r²SCAN run on Hf3Co6Ga2 (Im-3m) finished: minimum cobalt–gallium bond distance d_min = 2.40 Å, minimum hafnium–cobalt bond distance d_min = 2.64 Å